[TASK] ordered Mg0.2Hg0.8S [P3m1]: calculated lowest direct band-gap energy E_dir = 0.604 eV